First-principles data

formula, symmetry, case, method, remark, result
Cl3SnTl, #2, "indium substitutional on tin, 1 of 6 replaced", r2SCAN+rVV10, -, net spin magnetisation per cell 0.999 Bohr magnetons; maximum site-projected spin moment 0.377 Bohr magnetons
Br4FeNa2, #65, "tellurium substitutional on bromine (4-fold site), 1 of 16 replaced", SCAN+rVV10, -, net spin magnetisation per cell 17 Bohr magnetons; maximum site-projected spin moment 3.678 Bohr magnetons
Ir2K3O6, #148, "neutral iridium monovacancy (site 1 of 3), calculated in a cell of 44 atoms", PBEsol+SOC, "doubtful: the moment doesn't fit the electron count, so bands are partly filled on this k-mesh", net spin magnetisation per cell 1.362 Bohr magnetons; maximum site-projected spin moment 0.853 Bohr magnetons; maximum absolute site-resolved orbital moment m_orb 0.157 Bohr magnetons
BrClO2Tl2, #25, "tellurium substitutional on bromine, 1 of 4 replaced", r2SCAN+D4, -, net spin magnetisation per cell 1 Bohr magnetons; maximum site-projected spin moment 0.627 Bohr magnetons
ZrGeSiN4, I212121, "neutral N vacancy (4-fold site), 28-atom cell", r²SCAN, -, net spin magnetisation per cell 1 Bohr magnetons; maximum site-projected spin moment 0.074 Bohr magnetons
rock salt SnTe, #225, "rhenium substitutional on tin, 1 of 16 replaced", Hartree-Fock, doubtful, net spin magnetisation per cell 1 Bohr magnetons
In4NAs3, P-4m2, "neutral In vacancy (next to 4 As), 32-atom cell", r2SCAN+rVV10, doubtful, net spin magnetisation per cell 0.108 Bohr magnetons; maximum site-projected spin moment 0.013 Bohr magnetons
AlSb, F-43m, "Cu substituting for Al, 1 in 27", GGA-PBEsol, "doubtful: the moment doesn't fit the electron count, so bands are partly filled on this k-mesh", net spin magnetisation per cell 0.742 Bohr magnetons; maximum site-projected spin moment 0.089 Bohr magnetons
MgO8P2Sn, #12, "germanium substitutional on phosphorus, 1 of 6 replaced", r2SCAN+D3(BJ), -, net spin magnetisation per cell 1 Bohr magnetons; maximum site-projected spin moment 0.656 Bohr magnetons
Al2Ru, #139, "bismuth substitutional on aluminum, 1 of 18 replaced", GGA-PBEsol, "doubtful: the moment doesn't fit the electron count, so bands are partly filled on this k-mesh", net spin magnetisation per cell 1.105 Bohr magnetons; maximum site-projected spin moment 0.145 Bohr magnetons
B20 CoSi, #198, "beryllium substitutional on silicon, 25% Be-doped", GGA-PBEsol, "doubtful: the moment doesn't fit the electron count, so bands are partly filled on this k-mesh", net spin magnetisation per cell 1.759 Bohr magnetons; maximum site-projected spin moment 0.482 Bohr magnetons
delafossite CuGaO2, -, "manganese substitutional on copper, 25% Mn-doped", r²SCAN, -, net spin magnetisation per cell 4.032 Bohr magnetons; maximum site-projected spin moment 3.603 Bohr magnetons
GaRhSe3, -, "neutral gallium monovacancy in a sheet, calculated in a cell of 20 atoms", r²SCAN, -, net spin magnetisation per cell 1 Bohr magnetons; maximum site-projected spin moment 0.328 Bohr magnetons
As2GeTe4, #166, "vanadium substitutional on germanium, 1 of 4 replaced", r²SCAN, -, net spin magnetisation per cell 3 Bohr magnetons; maximum site-projected spin moment 2.534 Bohr magnetons
LiRuF6, P312, "neutral H interstitial, 24-atom cell", r²SCAN, -, net spin magnetisation per cell 8 Bohr magnetons; maximum site-projected spin moment 2.147 Bohr magnetons
pyrochlore Mn2O7Sc2, -, "yttrium substitutional on scandium, 1 of 8 replaced", r²SCAN, -, net spin magnetisation per cell 24 Bohr magnetons; maximum site-projected spin moment 2.676 Bohr magnetons
IrO4Rb4, #87, "neutral oxygen monovacancy, calculated in a cell of 36 atoms", r²SCAN, not the ground state; doubtful, net spin magnetisation per cell 8 Bohr magnetons; maximum site-projected spin moment 1.281 Bohr magnetons
Ba3Cl2O5Tm2, #139, "bromine substitutional on chlorine, 1 of 4 replaced", r²SCAN, -, net spin magnetisation per cell 8 Bohr magnetons; maximum site-projected spin moment 1.875 Bohr magnetons
KB2SbO6, R-3, "neutral Cu interstitial, 40-atom cell", HSE, doubtful, net spin magnetisation per cell 0.000 Bohr magnetons; maximum site-projected spin moment 0.000 Bohr magnetons
BaK2MgO8P2, #164, "tin substitutional on phosphorus, 1 of 6 replaced", r²SCAN, -, net spin magnetisation per cell 1 Bohr magnetons; maximum site-projected spin moment 0.549 Bohr magnetons
γ-MoNa2O4, -, "niobium substitutional on molybdenum, 1 of 4 replaced", LDA, -, net spin magnetisation per cell 1 Bohr magnetons; maximum site-projected spin moment 0.182 Bohr magnetons
Cd2Zn3S2Te3, Cm, "In substituting for Cd (next to 4 Te), 1 in 6", GGA-PBEsol, "doubtful: the moment doesn't fit the electron count, so bands are partly filled on this k-mesh", net spin magnetisation per cell 0.730 Bohr magnetons; maximum site-projected spin moment 0.117 Bohr magnetons
CuGeMn2, #123, "neutral germanium monovacancy, calculated in a cell of 32 atoms", r2SCAN+rVV10, doubtful, net spin magnetisation per cell 53.71 Bohr magnetons
AsIn4P3, #156, "tin substitutional on indium (site 4 of 8), 1 of 24 replaced", GGA-PBEsol, doubtful, net spin magnetisation per cell 0.260 Bohr magnetons; maximum site-projected spin moment 0.036 Bohr magnetons
chalcopyrite BCuSe2, #122, "aluminum substitutional on copper, 1 of 10 replaced", r²SCAN, -, net spin magnetisation per cell 1.926 Bohr magnetons; maximum site-projected spin moment 0.309 Bohr magnetons
CoGeLiZr, #216, "neutral cobalt-on-lithium antisite, calculated in a cell of 32 atoms", LDA, -, net spin magnetisation per cell 2 Bohr magnetons; maximum site-projected spin moment 1.246 Bohr magnetons
AlOY3, #166, "iron substitutional on aluminum, 1 of 7 replaced", r²SCAN, doubtful, net spin magnetisation per cell 1.386 Bohr magnetons
MgO, Fm-3m, "Nb substituting for Mg, 6.25% Nb", r2SCAN+rVV10, -, net spin magnetisation per cell 3 Bohr magnetons; maximum site-projected spin moment 2.095 Bohr magnetons
α-O3SiSr, -, "bromine substitutional on oxygen (site 4 of 5), 1 of 18 replaced", WC, -, net spin magnetisation per cell 1 Bohr magnetons; maximum site-projected spin moment 0.469 Bohr magnetons
CrO4ScZn, #74, "neutral scandium monovacancy, calculated in a cell of 28 atoms", PBEsol+SOC, doubtful, net spin magnetisation per cell 0.053 Bohr magnetons; maximum site-projected spin moment 2.104 Bohr magnetons; maximum absolute site-resolved orbital moment m_orb 0.027 Bohr magnetons
F5MgMo, #15, "neutral magnesium monovacancy, calculated in a cell of 28 atoms", r2SCAN-L, not the ground state, net spin magnetisation per cell 10 Bohr magnetons; maximum site-projected spin moment 2.233 Bohr magnetons
Ag3Ca2O6Ru, #12, "mercury substitutional on silver (3-fold site), 1 of 9 replaced", GAM, not the ground state, net spin magnetisation per cell 8 Bohr magnetons; maximum site-projected spin moment 1.992 Bohr magnetons